Calculated properties

1. adsorbate-free Cu(111), surface Cu atom (bonded to H and 9 Cu; level with the adsorbate-free surface's top heavy atom; one of 3 alike) beside the adsorbed product of the step SiHMe3 → SiMe3* + H*, θ = 1.14 nm⁻²: PBEsol ΔSCF on r²SCAN+rVV10 geometries (remark: its lab check passed, but had no case like this; the product may have lower forms) Cu 2p3/2 binding energy (referenced to the Fermi level, calibrated to one measured line) 932.73 eV, Cu 2p3/2 chemical shift referenced to the substrate's own Cu 2p3/2 line -0.08 eV